First-principles data

wurtzite GaN, complex formed by an In substitutional on Ga and interstitial H (In_Ga–H_i), charge +1, Cs symmetry, local vibrational mode: the highest of 6, mainly a stretch of N-H by r²SCAN → 1D anharmonic fundamental frequency along this mode 3094 cm^-1, first-overtone band position including anharmonicity 6005 cm^-1, anharmonic v = 0 → 1 transition wavenumber on deuteration (H → D) 2296 cm^-1, frequency ratio r = ω_H/ω_D including anharmonicity 1.348, relative anharmonic shift from the harmonic wavenumber -5.4 %